| Compound | Space group | Functional | Result |
|---|---|---|---|
| triclinic Ag4VFe3O8 | P1, no. 1 | PBE+U | formation energy -1.37 eV/atom |
| Al3As2Sb | I-4m2 | GW (G₀W₀@PBE) | calculated band gap 1.81 eV |